First-principles data

transition-state theory on rev-vdW-DF2//r2SCAN+rVV10 run on pristine (100) surface of TiN, reaction C2H2N3* + H2 → triazole + H* at a full inhibitor layer of 1,2,4-triazole (bound by triazole → C2H2N3* + ½ H2; 5.6 per nm²), lateral cell area 1.78 nm², under 10 Pa of gas (remark: r2SCAN+rVV10 missed its lab check on layers' densities and losses) finished: Ea for desorption of the gaseous product (Arrhenius, 250 °C) = 0.97 eV, base-10 logarithm of the product desorption rate constant in s⁻¹ at 250 °C = 9.0
transition-state theory on ωB97M-V//r2SCAN+rVV10 run on hydroxylated α-cristobalite SiO2(101) (4.9 single silanols/nm²), reaction Mo(CO)6 → Mo(CO)5* + CO, lateral cell area 1.63 nm², under 10 Pa of gas (remark: not checked against measurements) finished: Ea for desorption of the gaseous product (Arrhenius, 250 °C) = 0.11 eV, base-10 logarithm of the product desorption rate constant in s⁻¹ at 250 °C = 12.7
transition-state theory on optB88-vdW//r2SCAN+rVV10 run on hydroxylated wurtzite ZnO(0001), with 5.6 bridging OH per nm², reaction [C6H6N]* + MoCl5 → Cl* + [C6H6N]MoCl4 at a full inhibitor layer of aniline (bound by aniline + OH* → C6H6N* + H2O; 4.9 per nm²), less one molecule per cell,, 1.44 nm² cell, gas at 10 Pa (remark: not checked against measurements; in the adsorbed product the ligand only bridges to the surface; its electronic state is in doubt; other bonds change too; the polar slab has an unscreened field; the reference layer relaxed to a lower form; with estimated vibrations) finished: Ea for desorption of the gaseous product (Arrhenius, 400 °C) = 1.47 eV, base-10 logarithm of the product desorption rate constant in s⁻¹ at 400 °C = 7.9
transition-state theory on rev-vdW-DF2//r2SCAN+rVV10 run on a-Si3N4 with 4.3 NH2/nm² and 4.3 NH/nm², reaction N-H* + Ir(acac)3 → N-Ir(acac)2* + Hacac (Ir(acac)3 = tris(acetylacetonato)iridium), lateral cell area 2.33 nm², under 10 Pa of gas (remark: not checked against measurements; its edge-sharing tetrahedra may be unusually reactive; one patch of a glass that a learned potential made; the slab has a lower form) finished: Ea for desorption of the gaseous product (Arrhenius, 250 °C) = 1.05 eV, base-10 logarithm of the product desorption rate constant in s⁻¹ at 250 °C = 9.9